First-principles data

compound & system & theory & remark & QTAIM charge of the reacting Ru atom at the transition state [e] & QTAIM charge of the reacting C atom at the transition state [e] & QTAIM charge of the reacting H atom at the transition state [e] \\
\hline
clean (0001) facet of Ru & reaction Rh(acac)3 → C15H20O6Rh* + H* (by C-H scission; Rh(acac)3 = tris(acetylacetonato)rhodium) at a full inhibitor layer of (dimethylamino)trimethylsilane (bound by SiMe3(NMe2) → SiC5H14N* + ½ H2; 1.9 per nm²), less one molecule per cell,, supercell area of 1.57 nm² & r²SCAN+rVV10 & an unconfirmed saddle & 0.07 & -0.10 & -0.03 \\